DFT results

| compound | symmetry | case | theory | result |
|---|---|---|---|---|
| Ir2BaP2 | I4/mmm, no. 139 | - | Eliashberg theory (on r2SCAN's linear response, with PBEsol's spin-orbit correction) | ξ0 (clean limit, r2SCAN + any SOC correction) 173 nm; electron–phonon coupling constant times mean square phonon energy (r2SCAN, including any spin–orbit correction) 319 meV²; α²F-weighted log-average phonon energy from r2SCAN, including any correction for SOC 15.5 meV |
| Be3CdSe4 | Pmn2_1, no. 31 | carriers: holes | PBEsol, with the gap widened to HSE06's | optical dielectric constant ε∞ with the gap opened to match HSE06 5.7; static relative permittivity εr with the bandgap opened to match HSE06 8.2 |
| LiAlO2 | P41212 | - | r²SCAN | shear modulus G 55 GPa; modulus of elasticity in tension 139 GPa |
| CmO2 | Fm-3m, no. 225 | - | r2SCAN, quasi-harmonic to first order | r²SCAN orientation-averaged coefficient of linear thermal expansion at room temperature 11.2 10⁻⁶/K; linear thermal expansivity α averaged from 300 K to 1000 K using the r2SCAN meta-GGA 12.5 10⁻⁶/K; thermodynamic Gruneisen parameter γth at room temperature from the r2SCAN meta-GGA 2.00; r2SCAN thermal pressure coefficient at room temperature 5.46 MPa/K |